DFT results

| Formula | Space group | Functional | Remark | Density of states within about 0.2 eV of the Fermi level [states/eV per atom] | Mean Fermi velocity [10⁵ m/s] |
|---|---|---|---|---|---|
| VMoO2 | P-3m1 | GGA-PBE | doubtful | 0.582 | 5.605 |